First-principles data

| formula | symmetry | case | functional | mean linear thermal expansion coefficient from 300 to 400 K by molecular dynamics with a universal interatomic potential [ppm/K] |
|---|---|---|---|---|
| Cs3GeI3Br2 | Amm2 | temperature: 400 | PET-MAD, by classical dynamics | 51.1 |